{"compound": "RbNa2Al4Ti6N13", "space_group": "P-3m1", "method": "r²SCAN+rVV10", "shear modulus [GPa]": 101, "elastic modulus (E) [GPa]": 254}
{"compound": "Y5CuTe4", "space_group": "I4/m", "method": "r²SCAN+rVV10", "shear modulus [GPa]": 36, "elastic modulus (E) [GPa]": 90}
{"compound": "Ti2TaB6", "space_group": "R-3m", "method": "DFT-r2SCAN", "shear modulus [GPa]": 259, "elastic modulus (E) [GPa]": 594}
{"compound": "CrMnN2", "space_group": "P4/mmm", "method": "DFT-r2SCAN", "shear modulus [GPa]": 160, "elastic modulus (E) [GPa]": 394}
{"compound": "SnCdAg2Se2S2", "space_group": "P2/m", "method": "r²SCAN+rVV10", "shear modulus [GPa]": 29, "elastic modulus (E) [GPa]": 77}
{"compound": "Nb3MnO6", "space_group": "P6_322", "method": "DFT-r2SCAN", "shear modulus [GPa]": 67, "elastic modulus (E) [GPa]": 171}
{"compound": "Ti2InOTe2", "space_group": "P4/mmm", "method": "DFT-r2SCAN", "shear modulus [GPa]": 24, "elastic modulus (E) [GPa]": 61}
{"compound": "cobaltic oxide", "space_group": "C2/m", "method": "r²SCAN+U", "shear modulus [GPa]": 63, "elastic modulus (E) [GPa]": 166}